First-principles data

1. the gas-phase reaction Si(CH3)2(N(CH3)2)2 + cyclo[OSiH2OSiH2OSiH2] → Si(CH3)2(N(CH3)2)(OSiH2OSiH2OSiH2N(CH3)2), second reactant: a molecular model of a siloxane ring of three Si; surface modeled: silica: ωB97X-D3(BJ) Si–N distance in the product (broken bond) 4.79 Å, BO_Mayer(Si–N) of the broken bond in the product 0.00
2. In-Ga-Zn-O in the amorphous phase, cation composition In:Ga:Zn = 5:1:6: HSE06 (remark: a learned potential made the glass) In-projected weight of the highest occupied molecular orbital (HOMO) 2 %, Ga-projected weight of the highest occupied molecular orbital (HOMO) 0 %, Zn-projected weight of the highest occupied molecular orbital (HOMO) 15 %, O-projected weight of the highest occupied molecular orbital (HOMO) 83 %
3. a-InGaZnO₄ with OH coverage of 6.9 nm⁻², I atom (bonded to Si; accepting 2 H bonds from O) of intact adsorbed SiH2I2, coverage 0.86 per nm²: r2SCAN ΔSCF on r2SCAN+rVV10 geometries (remark: not checked against measurements; one small patch, and a learned potential made the glass; the surface is metastable, as it has a lower form; at best metastable, as a reacted form is lower) I 3d5/2 core-level shift with respect to Si-bound I in gaseous SiH₂I₂ -2.51 eV, ΔBE_initial(I 3d5/2) vs. I bonded to Si in SiH₂I₂(g) -1.26 eV, core-hole screening part of the I 3d5/2 CLS relative to I bonded to Si in an isolated SiH₂I₂ molecule -1.25 eV
4. gas-phase reaction Ir(C5Me5)(C2H4)2 + NH3 → Ir(NH2)(C2H4)2 + C5Me5H: transition-state theory on ωB97M-V (remark: not checked against measurements; the saddle lies below the separated products; the barrier from the reactants' complex may be much higher) log10 of the effective first-order rate constant in s⁻¹ for 100 Pa of coreactant at 200 °C -22.2, log10 of the effective first-order rate constant in s⁻¹ for 100 Pa of coreactant at 300 °C -18.1, log10 of the effective first-order rate constant in s⁻¹ for 100 Pa of coreactant at 400 °C -15.1
5. gas-phase reaction HCl + cyclo[OSiH2OSiH2] → HOSiH2OSiH2Cl, second reactant: a molecular model of a siloxane ring of two Si; surface modeled: silica: PW6B95-D3(BJ)//ωB97X-D3(BJ) (remark: not checked against measurements) molar reaction enthalpy Δ_rH at T = 298 K -115.1 kJ/mol
6. layer of adsorbed SiH on Si-terminated HfSi(210) (lattice parameters b < c < a), 1.07 nm² cell: RPBE//rev-vdW-DF2 (remark: not checked against measurements) average formation energy per adsorbate at a coverage of 14.0 nm⁻², relative to gas-phase SiH₄ and H₂ 0.14 eV, average formation energy per adsorbate at a coverage of 15.0 nm⁻², relative to gas-phase SiH₄ and H₂ 0.22 eV
7. (1̄11) facet of monoclinic HfO₂ hydroxylated to 2.3 terminal and 2.3 bridging OH sites per nm², band of the bend of OH bonded to two Hf (the 3rd highest in wavenumber of 3 such; one mode per cell) at the reacting site after the step O-H* + MoO2Cl2 → O-MoO2Cl* + HCl, 1.3 nm² cell: r2SCAN+rVV10 (remark: such values missed their lab check in r2SCAN+rVV10; the product may have lower forms) wave number (harmonic) 592 cm-1, harmonic vibrational frequency upon H-to-D isotopic substitution 444 cm-1
8. a shorted capacitor of polar (Pca21) Hf0.5Zr0.5O2 (111) between Ru(0001) electrodes, 8 cation planes thick, ordered alloy, hcp Ru strained to fit the film, abrupt single-domain model, polarization counted from cubic fluorite: TASK on r2SCAN+rVV10 geometries (remark: the same calculation in HSE06 missed its lab check) φ_Bn at the interface where P points from the electrode into the film 2.19 eV, electron barrier height for polarization directed toward the interface 2.43 eV, φ_Bp at the interface where P points from the electrode into the film 3.13 eV, hole Schottky barrier height with polarization pointing toward the interface 2.89 eV
9. gas-phase reaction AlH(CH3)Cl → AlCl + CH4: ωB97M-V//PBE0-D3(BJ) in PySCF (remark: this method missed its lab check on main-group barriers; the program warned about an electronic state) ΔH‡_298 (single step) 338.7 kJ/mol
10. SiO₂(101) surface in the α-cristobalite phase with a silanol number of 4.9 OH/nm² (single silanols), etch step (*O)3SiCl + HCl(g) → (*O)2SiCl2 + *OH (HCl breaking the Si-O back bond), 1.63 nm² cell: HSE06-D3(BJ)//r2SCAN+rVV10 theoretical pre-reaction bandgap of the thin slab with surface states 7.70 eV, E_HOMO (slab, before reaction, vs. vacuum) -9.13 eV, E_LUMO (slab, before reaction, vs. vacuum) -1.43 eV, theoretical E_g of the thin slab at the TS, surface states included 6.44 eV, theoretical electronic band gap of the product-adsorbed thin slab, with surface states included 7.07 eV
11. gaseous SnH3(tBu)⁺, doublet, cation of: (tert-butyl)trihydridotin: ωB97X-D3(BJ) Sn–H distance (center to ligand) 1.685 Å, Sn–C distance (center to ligand) 2.434 Å, C-Sn-H bond angle 99 degrees, angle subtended at Sn by two H atoms 118 degrees
12. titanium diboride (P6/mmm), Ru_B defect, rich limits set by the pure elements or spontaneous vacancies, ignoring other compounds: RPBE on r2SCAN geometries (remark: not checked against measurements; may not be converged with the cell's size) Ru impurity formation energy in the Ti-rich limit, referenced to bulk Ru 5.52 eV, Ru impurity formation energy in the B-rich limit, referenced to bulk Ru 7.07 eV
13. •Si≡Si3 defect near the Al₂O₃/Si(001) interface, 0.9 Å into the Si from interface 1, the upper (001) face of Si against Al2O3, total charge 0, reaction: Si-H + H2O → Si-OH + H2: r2SCAN + transition-state theory with a kT/h prefactor (remark: one path at one site in one model; a route with other bond changes is lower; not checked against measurements) log10 of the ZPE-corrected forward rate constant in s⁻¹ at 125 °C -5.5, log10 of the ZPE-corrected forward rate constant in s⁻¹ at 400 °C 2.2, log10 k_−1 (k_−1 in s⁻¹, reverse step, ZPE-corrected) at 125 °C -10.8, log10 k_−1 (k_−1 in s⁻¹, reverse step, ZPE-corrected) at 400 °C -0.9
14. copper (Fm3̄m), free-standing 0.83 nm thick (111) film, 4 atomic layers, 300 K, current along [10-1]: r2SCAN (remark: not checked against measurements) width-normalized ballistic conductance 13.2 G₀/nm, ballistic electrical conductance divided by cross-section area 1.23 ×10¹⁵ S/m², bulk-normalized ballistic conductance per area 1.05, σ/σ_bulk (same constant τ) 0.982
15. protolysis of C₆H₈NO₆⁻ in water (C₆H₈NO₆⁻ ⇌ C₆H₇NO₆²⁻ + H⁺), ligand, in any protonation state: nitrilotriacetate: r2SCAN-D4/SMD//B3LYP-D4 with 12 explicit outer waters (remark: the method's mean absolute error on like measurements is 2.0 log units) acid ionization constant (pK_a) at 25 °C 3.0
16. CO/Ru(101̄1), 0.93 nm² cell: r2SCAN+rVV10//rev-vdW-DF2 integral adsorption energy per adsorbate at 1.1 nm⁻² (negative if bound) -2.37 eV, integral adsorption energy per adsorbate at 4.3 nm⁻² (negative if bound) -2.24 eV, integral adsorption energy per adsorbate at 7.6 nm⁻² (negative if bound) -2.24 eV, integral adsorption energy per adsorbate at 9.7 nm⁻² (negative if bound) -2.21 eV, integral adsorption energy per adsorbate at 11.9 nm⁻² (negative if bound) -2.06 eV, integral adsorption energy per adsorbate at 15.1 nm⁻² (negative if bound) -1.80 eV
17. an intermediate of the gas-phase ligand exchange NbBr5 + Al(CH3)3 → Nb(CH3)Br4 + Al(CH3)2Br, singlet, with both the old and the new bonds: ωB97X-D3(BJ) Nb–Br distance (bond broken in the reaction) 2.70 Å, Mayer bond index of the Nb-Br bond that the reaction cleaves 0.65, Al–C distance (bond broken in the reaction) 2.15 Å, Mayer bond index of the Al-C bond that the reaction cleaves 0.45, Nb-C bond distance (bond that forms during the reaction) 2.35 Å, Mayer bond order (MBO) of the Nb–C bond created during the reaction 0.77
18. shorted metal-ferroelectric-metal structure of Pca2_1 Hf₀.₅Zr₀.₅O₂(001) with Ti-terminated TiN(111) as top and bottom electrodes, 8 cation planes thick, ordered alloy, rock-salt TiN strained to fit the film, abrupt single-domain model, polarization counted from cubic fluorite, polarized from bottom to top, with one O vacancy between cation planes 7 and 8 from the bottom, on a site that is fourfold in the bulk, one per 79 Å², neutral cell: r2SCAN+rVV10 (remark: not checked against measurements; the film became distorted at an interface) vacancy creation energy referred to O₂ at 0 K, with no correction 5.91 eV, net electrons gained by the bottom electrode's host atoms from the defect (QTAIM) -0.03, defect-induced change in total Bader electron population of the top electrode's host atoms -0.05
19. hexagonal boron nitride, C_B defect, at the measured lattice, charge +1, atom: N with 1 C at 1.37 Å and 2 B at 1.49 Å, 1.4 Å from the defect: r2SCAN ground-state Bader charge of N -1.81 e, defect-induced change in the Bader charge on nitrogen 0.41 e
20. β-Si3N4(0001) with 6.0 NH2 and 6.0 NH per nm², C atom (in C5HF6O2, which has no bond to the surface; bonded to 3 F and C; one of 2 alike) of reacted hexafluoroacetylacetone (enol) (split into C5HF6O2 (with no bond to the surface) and H (on N)), coverage 0.67 per nm²: HSE06 ΔSCF on r2SCAN+rVV10 geometries (remark: its lab check passed, but had no case like this; other products may be lower) carbon 1s ionisation energy referred to the adsorbate-free surface's vacuum level after calibration against a single measured line 296.24 eV
21. gaseous BMe2(NHMe), name: dimethyl(methylamino)borane: CCSD(T)//ωB97X-D3(BJ) (remark: not checked against measurements) first adiabatic ionization energy 9.10 eV
22. gaseous Cu(P(CH3)3)Cp, 10 Pa in 100 Pa of N2: unimolecular rate theory on ωB97M(2)//PBE0-D3(BJ) (remark: the same calculation in ωB97M-V missed its lab check on main-group rates) decadic logarithm of the maximum total rate coefficient for single-step unimolecular decomposition in s⁻¹ at 100 °C -15.4, decadic logarithm of the maximum total rate coefficient for single-step unimolecular decomposition in s⁻¹ at 200 °C -8.2, decadic logarithm of the maximum total rate coefficient for single-step unimolecular decomposition in s⁻¹ at 300 °C -3.5, decadic logarithm of the maximum total rate coefficient for single-step unimolecular decomposition in s⁻¹ at 400 °C -0.2, conservative (lower-bound) decomposition temperature, total one-step unimolecular rate of 0.01 s⁻¹ 340 °C
23. Ir(111), with a quarter layer of O in fcc hollows (2×2), after adsorbing 11.8 Cl per nm², reaction HCl(g) → Cl(surface) + 1/2 H2(g), 1.02 nm² cell: RPBE//r2SCAN+rVV10 (remark: r2SCAN+rVV10 missed its lab check; a rebuilt layer, which a real surface needn't reach; r2SCAN+rVV10's magnetism here may be an artefact) mean differential reaction energy over the range from zero to this coverage 0.39 eV
24. Rh(111) (clean surface), intact adsorbed CO, coverage 1.01 per nm²: r2SCAN on r2SCAN+rVV10 geometries work function Φ of the adsorbate/substrate system 5.54 eV
25. breaking of the Si–N bond by an aqueous F⁻ ion in a Si(OSiH₃)₃-NHSiH₃ cluster representing silicon oxynitride, 3 further explicit waters, etchant at 1 mol/L, associative path: r2SCAN-D4/SMD//B3LYP-D4 (remark: this method missed its lab check) relative Gibbs energy of intermediate 3 (adduct, 25 °C, separated reactants = 0) 22.4 kJ/mol, ΔG(isolated reactants → Si–N cleavage TS4) at 25 °C 30.7 kJ/mol, ΔG_PC relative to isolated reactants (T = 25 °C) -2.2 kJ/mol
26. amorphous ternary oxide containing indium and zinc in a mole ratio of 1 to 3, In atom (with a share of the trapped electrons; neighbours O at 2.12, 2.14, 2.23 and 2.27 Å; nearest metal Zn at 2.65 Å; 2.04 Å from the defect) at an O vacancy holding one H (charge -1; as H on metal; the missing O was bonded to 1 In and 3 Zn; nearest metals Zn at 1.5 Å, Zn at 1.8 Å, In at 2.0 Å, Zn at 2.5 Å and Zn at 3.1 Å): LAK ΔSCF on r2SCAN geometries (remark: not checked against measurements; a learned potential made the glass; it may ionize in a larger cell; metals trap two of the electrons, and in HSE06 such forms are almost never as stable as charge +1; without the cell's charged background, about 0.2 eV higher per unit of positive charge) E_B(In 3d) − ⟨E_B(In 3d, defect-free film)⟩ -0.13 eV
27. Te(OH) → Te + OH (gas phase): B2GP-PLYP-D3(BJ)//ωB97X-D3(BJ) (remark: not checked against measurements) dissociation energy at 0 K 2.57 eV
28. the reaction 3 Rh(acac)3(g) + 8 SiH2I2(g) → Rh3Si4(s) + 4 SiI4(g) + 9 CH3CCH(g) + 9 CH2CO(g) + 7/2 H2(g) + 9 H2O(g), acac: acetylacetonate: ωB97M(2) with measured sublimation enthalpies and rev-vdW-DF2's formation energy of the solid (remark: the same calculation in ωB97M-V missed its lab check) Δ_rH(298 K) 19.19 eV
29. aqueous half-reaction [Cu(C2H2O2S)(H2O)3] + e⁻ ⇌ [Cu(C2H2O2S)(H2O)2]⁻ + H2O, ligand, in any protonation state: thioglycolate: LC-ωPBE-D3(BJ)/SMD//B3LYP-D4 with no outer waters and a literature proton hydration energy (remark: the same calculation in ωB97M-V/SMD missed its lab check; the method's mean absolute error on like measurements is 0.44 V) E⁰ vs. standard hydrogen electrode 0.04 V
30. substitutional Ru at a lattice site 2.3 Å below the stepped Mo(321) surface: rev-vdW-DF2 signed vertical distance of Ru above the clean slab's top atoms -2.34 Å, distance of Ru from the ideal lattice position 0.02 Å, shortest Ru–Mo distance 2.51 Å, net charge on ruthenium (Bader partitioning) -0.64 e, maximum host-atom displacement 0.05 Å
31. gaseous Al(CH3)2F, 10 Pa in 100 Pa of N2: unimolecular rate theory on ωB97M(2)//PBE0-D3(BJ) (remark: the same calculation in ωB97M-V missed its lab check on main-group rates) decadic logarithm of the maximum total rate coefficient for single-step unimolecular decomposition in s⁻¹ at 100 °C -31.5, decadic logarithm of the maximum total rate coefficient for single-step unimolecular decomposition in s⁻¹ at 200 °C -21.0, decadic logarithm of the maximum total rate coefficient for single-step unimolecular decomposition in s⁻¹ at 300 °C -14.2, decadic logarithm of the maximum total rate coefficient for single-step unimolecular decomposition in s⁻¹ at 400 °C -9.5, conservative (lower-bound) decomposition temperature, total one-step unimolecular rate of 0.01 s⁻¹ 660 °C
32. layered hexagonal (held flat) GaN with Sc on 25% of the cation sites, clamped to the wurtzite phase's (0001) plane at +3% biaxial strain, one quasi-random Ga36Sc12N48 cell: LDA (remark: not checked against measurements) relative energy with respect to the wurtzite film 224.3 meV per formula unit